When the V-Nb compound VNb3 (Fm-3m, #225) is calculated with HSE06, the theoretical VBM–CBM gap is 0.0 eV. When BNbO4 (I-4, #82) (at the lattice parameters of BVO4) is calculated with HSE06, the lowest optical-branch frequency at the BZ center (negative for an imaginary mode) is 99.53 cm^-1. We ran SG4 on CaRbSbI6 (P312, #149) (biaxially strained by +0.75% in the (0001) plane) and found that its lowest optical-branch frequency at the BZ center (negative for an imaginary mode) is 13.38 cm^-1. We ran PBEsol on GaKC2O6 (R-3, #148) (at the lattice parameters of KAlC2O6) and found that its lowest optical-branch frequency at the BZ center (negative for an imaginary mode) is 125.3 cm^-1, its relative permittivity εr (electronic contribution, averaged over directions) is 2.839, its zero-frequency electronic refractive index (directional average) is 1.685 and its birefringence Δn (ne − no) is -0.239. When tantalum hafnium vanadium nitride (Ta2HfVN4) (P4mm, #99) is calculated with r2SCAN+rVV10, the DOS within ~0.2 eV of EF is 0.458 states/eV per atom. When GeCu2O4 (Fddd, #70) is calculated with PBEsol (remark: doubtful: it relaxed to a cell whose proportions differ from the given one's by over 8%), the cell volume per atom is 11 Å³/atom. When Lu4CS3 (I4/mmm) is calculated with HSE06, the formation enthalpy is -1.7 eV atom⁻¹. We ran HSE06+D3(BJ) on 1T-vanadium(IV) telluride (P-3m1, #164) (biaxially strained by -1.5% in the (0001) plane) and found that its theoretical VBM–CBM gap is 0.0 eV. We ran r2SCAN on magnesium zinc oxide (Mg3Zn2O5) (C2/m, #12) (biaxially strained by +0.75% in the (010) plane) and found that its total energy per atom referenced to zero strain is 1.232 meV/atom and its ⟨σ∥⟩ (tension positive) is 2.757 GPa. When C54-titanium disilicide (uniaxial [100] strain of -2.4%) is calculated with HSE06, the DOS within ~0.2 eV of EF is 0.291 states/eV per atom, the total energy per atom referenced to zero strain is 7.998 meV/atom and the applied uniaxial stress (σ > 0 for tension) is -8.087 GPa. We ran HSE06 on Zn4HgSeTe4 (Cm, #8) (biaxially strained by +1.5% in the (001) plane) and found that its lattice constant a is 22.92 angstrom, its unit-cell parameter b is 4.402 angstrom, its c-axis length is 6.027 angstrom, its theoretical density is 5.963 g cm⁻³, its nearest-neighbor distance averaged over all atoms is 2.620 angstrom and its shortest Te–X distance (X in the first shell) is 2.660 angstrom. We ran HSE06 on BeBa3N2Se (P4/mmm, #123) and found that its cell volume per atom is 26 Å³/atom.